the aqueous cleavage of the Si-H bond of SiF3-H by HF with H3O⁺, 3 further explicit waters, etchant at 1 mol/L, its parts already together, associative path / LC-ωPBE-D3(BJ)/SMD//B3LYP-D4 (remark: this method missed its lab check) / Gibbs energy of the reactant complex relative to the separated reactants (25 °C): 31.9 kJ/mol / Gibbs energy of the first transition state relative to the separated reactants (Si-F forms, Si-O forms and H transfer, 25 °C): 64.9 kJ/mol / Gibbs energy of the intermediate relative to the separated reactants (adduct, 25 °C): 56.4 kJ/mol / Gibbs energy of the second transition state relative to the separated reactants (Si-H breaks and H transfer, 25 °C): 76.5 kJ/mol / Gibbs energy of the product complex relative to the separated reactants (25 °C): -48.6 kJ/mol